crystal & case & theory & remark & result \\
\hline
amorphous In-Ga oxide (In:Ga = 1:2) & O atom (of a hydroxyl; neighbours Ga at 2.08 Å (which has 5 O), Ga at 2.13 Å (5 O), In at 2.20 Å (6 O); H at 1.000 Å; 1.0 Å from the defect) at interstitial H (charge +1; as a hydroxyl; nearest metals In at 2.5 Å, In at 2.5 Å, In at 2.7 Å, Ga at 2.7 Å and Ga at 2.7 Å) & HSE06 on r2SCAN geometries & such values missed their lab check; a learned potential made the glass & ¹⁷O quadrupolar coupling constant C_Q -4.84 MHz; asymmetry η$_Q$ of the quadrupole coupling tensor 0.54 \\
a-In-Ga-O (cation ratio In:Ga = 2:1) & O atom (bonded to 2 In and 1 Ga at 1.90 to 2.14 Å), quenched structure 5, no defects & DFT-r2SCAN & such values missed their lab check; a learned potential made the glass & ¹⁷O quadrupolar coupling constant C_Q 5.62 MHz; asymmetry η$_Q$ of the quadrupole coupling tensor 0.36 \\
amorphous Ga-Zn oxide (Ga:Zn = 5:1) & O atom (bonded to 3 Ga; 3.28 Å from the defect) at interstitial H (charge -1; as a hydroxyl; nearest metals Zn at 2.3 Å, Ga at 2.3 Å, Ga at 2.4 Å, Ga at 2.7 Å and Ga at 3.0 Å) & HSE06 on r2SCAN geometries & such values missed their lab check; a learned potential made the glass; metals trap two of the electrons; includes a lasting rearrangement of the glass & ¹⁷O quadrupolar coupling constant C_Q 5.77 MHz \\
amorphous In-Ga-Zn oxide (In:Ga:Zn = 3:2:1) & O atom (bonded to 1 Ga and 2 Zn; 1.98 Å from the defect) at interstitial H (charge +1; as a hydroxyl; nearest metals In at 2.6 Å, In at 2.7 Å, In at 2.7 Å, Ga at 2.8 Å and In at 3.0 Å) & HSE06 on r2SCAN geometries & such values missed their lab check; a learned potential made the glass & ¹⁷O quadrupolar coupling constant C_Q -4.24 MHz \\